DFT results

r²SCAN on HSE06 geometries predicts that lutetium at the hafnium position adjacent to an interstitial copper atom (Lu_{Hf}–Cu_{i}) in monoclinic HfO2 (charge -1, spin 1/2, about C1 symmetry, nucleus: Lu with 7 O at 2.20 to 2.31 Å and 1 Cu at 2.64 Å, part of the defect, 2.64 Å from the atom with the most spin) (remark: this charge is never the stable one; the isotropic part lacks core polarization) has a Fermi contact hyperfine coupling of ¹⁷⁵Lu of -2.14 MHz and an anisotropic ¹⁷⁵Lu hyperfine constant b (A∥ = a + 2b) of -0.37 MHz.